Simulation summary

At the r²SCAN-L level, Ba2Ca2GaSn in P-1 shows a density of states within about 0.4 eV of the Fermi level of 0.782 states/eV per atom.
According to DFT (PBEsol), tetragonal AgAuHf8Ir2 in I4/mmm has a density of states within about 0.4 eV of the Fermi level of 0.597 states/eV per atom, a shear modulus (Hill average) of 60.21 GPa, a Young's modulus (Hill average) of 159.6 GPa, a highest zone-centre vibration of the computed cell of 176.0 cm⁻¹, an energy of mixing from Hf4IrAu and Hf4IrAg in the P4/mmm structure of -1.462 meV/atom and a Poisson's ratio (Hill average) of 0.326.
According to r²SCAN+D3(BJ), monoclinic Pd2PtS5Te in Cm has a density of states within about 0.4 eV of the Fermi level of 0.242 states/eV per atom, a highest zone-centre vibration of the computed cell of 350.6 cm⁻¹ and an energy of mixing from Pt3TeS5 and Pd3TeS5 in the Cm structure of -11.88 meV/atom.
At the HSE06 hybrid DFT level, CaYRh4 in F-43m shows a density of states within about 0.4 eV of the Fermi level of 0.587 states/eV per atom and a highest zone-centre vibration of the computed cell of 260.1 cm⁻¹.
According to r2SCAN meta-GGA, orthorhombic Ga3Ir3LiMg2Ni3 in Imm2 has a density of states within about 0.4 eV of the Fermi level of 0.315 states/eV per atom, a highest zone-centre vibration of the computed cell of 463.0 cm⁻¹ and an energy of mixing from MgIrNiGa and LiIrNiGa in the F-43m structure of -5.028 meV/atom.
At the DFT (PBEsol) level, Pd3Cu in P4/mmm shows a density of states within about 0.4 eV of the Fermi level of 1.377 states/eV per atom and a highest zone-centre vibration of the computed cell of 240.1 cm⁻¹.
At the r2SCAN meta-GGA level, Mn2NiGe in P4/mmm shows a density of states within about 0.4 eV of the Fermi level of 0.614 states/eV per atom, a spin polarisation near the Fermi level of -18.60 % and a largest spin moment on one atom of 3.757 μB.
According to BEEF-vdW, monoclinic CdIrSrZn in Cm has a density of states within about 0.4 eV of the Fermi level of 0.511 states/eV per atom and an energy of mixing from SrIrZn2 and SrIrCd2 in the R3m structure of 62.35 meV/atom.
At the r²SCAN+rVV10 level, tetragonal AgCa4Zn in I422 shows a density of states within about 0.4 eV of the Fermi level of 0.757 states/eV per atom.
At the HSE06 hybrid DFT level, rhombohedral Al2B6Zr in R-3m shows a density of states within about 0.4 eV of the Fermi level of 0.169 states/eV per atom.
At the r2SCAN meta-GGA level, orthorhombic AgPdTa in Ama2 shows a density of states within about 0.4 eV of the Fermi level of 0.481 states/eV per atom, a shear modulus (Hill average) of 55.64 GPa, a Young's modulus (Hill average) of 152.3 GPa, a highest zone-centre vibration of the computed cell of 198.5 cm⁻¹, a Poisson's ratio (Hill average) of 0.368 and a longitudinal speed of sound in a polycrystal of 4.454 km/s.
According to WC, Hf2Nb2NiPd in P4mm has a density of states within about 0.4 eV of the Fermi level of 0.807 states/eV per atom.
According to SCAN+rVV10, orthorhombic Cu2Ni2PdSc in Imm2 has a density of states within about 0.4 eV of the Fermi level of 0.726 states/eV per atom and an energy of mixing from ScPdNi4 and ScPdCu4 in the F-43m structure of -8.497 meV/atom.
According to BLYP, Co2HfSi2 in Fmmm has a density of states within about 0.4 eV of the Fermi level of 0.623 states/eV per atom.
At the DFT (PBEsol) level, orthorhombic GeSiTa2Zr2 in Imma (-1% biaxial strain in the (001) plane) shows a density of states within about 0.4 eV of the Fermi level of 0.397 states/eV per atom, an energy relative to the unstrained cell of 4.214 meV/atom and a mean in-plane stress, positive in tension of -3.933 GPa.
According to rMS-RPBEl, Ta4TiVN6 in P-6 has a density of states within about 0.4 eV of the Fermi level of 0.172 states/eV per atom.
At the HSEsol level, rhombohedral platinum trifluoride (PtF3) in R-3c (remark: doubtful: it relaxed to a cell whose proportions differ from the given one's by over 8%) shows a density of states within about 0.4 eV of the Fermi level of 0.299 states/eV per atom.
According to r²SCAN+rVV10, trigonal GeHgTe in P3m1 has a density of states within about 0.4 eV of the Fermi level of 0.175 states/eV per atom.
According to DFT (PBEsol), monoclinic SbTeY2 in C2/m has a density of states within about 0.4 eV of the Fermi level of 0.401 states/eV per atom.
At the DFT-LDA level, orthorhombic MoTe8TiW2 in Pmm2 shows a density of states within about 0.4 eV of the Fermi level of 0.479 states/eV per atom.
According to r2SCAN meta-GGA, tetragonal Co3HfSc2 in P4/mmm has a density of states within about 0.4 eV of the Fermi level of 0.381 states/eV per atom, a spin polarisation near the Fermi level of 38.55 %, a highest zone-centre vibration of the computed cell of 295.7 cm⁻¹ and a largest spin moment on one atom of 1.139 μB.
According to r2SCAN meta-GGA, orthorhombic Ag3AuP2Sb2Sr4 in Imm2 has a density of states within about 0.4 eV of the Fermi level of 0.071 states/eV per atom, a highest zone-centre vibration of the computed cell of 233.3 cm⁻¹ and an energy of mixing from Sr2Ag2PSb and Sr2Au2PSb in the P-6m2 structure of 5.347 meV/atom.
According to DFT (PBEsol), orthorhombic PdPt7Zr in Fmm2 has a density of states within about 0.4 eV of the Fermi level of 0.832 states/eV per atom, a shear modulus (Hill average) of 92.69 GPa, a Young's modulus (Hill average) of 248.4 GPa, a highest zone-centre vibration of the computed cell of 213.2 cm⁻¹, an energy of mixing from ZrPt8 and ZrPd8 in the I4/mmm structure of -9.858 meV/atom and a Poisson's ratio (Hill average) of 0.340.
According to DFT-LDA, trigonal NbS5Se5Ti4 in P3m1 has a density of states within about 0.4 eV of the Fermi level of 0.411 states/eV per atom.
At the DFT-LDA level, tetragonal MoV2 in I41/amd shows a density of states within about 0.4 eV of the Fermi level of 0.884 states/eV per atom.
According to HSE06 hybrid DFT, orthorhombic BaCdInPt2 in F222 has a density of states within about 0.4 eV of the Fermi level of 0.406 states/eV per atom and a highest zone-centre vibration of the computed cell of 156.8 cm⁻¹.
At the rVV10 level, rhombohedral Bi2Ge3SeTe5 in R3m shows a density of states within about 0.4 eV of the Fermi level of 0.275 states/eV per atom, a shear modulus (Hill average) of 18.14 GPa, a Young's modulus (Hill average) of 45.86 GPa, an elastic constant C11 of 63.87 GPa, an elastic constant C12 of 22.19 GPa and an elastic constant C13 of 21.91 GPa.
At the r2SCAN meta-GGA level, TiMo3Si2C6 in P3m1 (+0.75% uniaxial strain along [0001]) shows a density of states within about 0.4 eV of the Fermi level of 0.416 states/eV per atom, an energy relative to the unstrained cell of 0.734 meV/atom and a uniaxial stress, positive in tension of 2.401 GPa.
According to HSE06 hybrid DFT, monoclinic Au4CaSrY2Zn4 in C2/m (remark: doubtful: the average over energy may be far from the value at the Fermi level itself, and can even change the other way) has a density of states within about 0.4 eV of the Fermi level of 0.522 states/eV per atom.
According to DFT (PBEsol), trigonal HfN3TiZr in P-3m1 has a density of states within about 0.4 eV of the Fermi level of 0.337 states/eV per atom, a shear modulus (Hill average) of 170.9 GPa, a Young's modulus (Hill average) of 424.8 GPa, an elastic constant C11 of 485.8 GPa, an elastic constant C12 of 143.9 GPa and an elastic constant C13 of 190.5 GPa.
At the r2SCAN meta-GGA level, δ-molybdenum mononitride in P63mc shows a density of states within about 0.4 eV of the Fermi level of 0.363 states/eV per atom.
At the r2SCAN meta-GGA level, monoclinic GeRu5 in P2/m shows a density of states within about 0.4 eV of the Fermi level of 1.022 states/eV per atom and a highest zone-centre vibration of the computed cell of 246.3 cm⁻¹.